formula	functional	remark	valence offset (film less substrate) [eV]	conduction offset (film less substrate) [eV]
Pnma GdAlO3(100) on Ia-3 In2O3(110)	r²SCAN+rVV10 with HSE06 band edges	4f levels left out	-1.00	3.23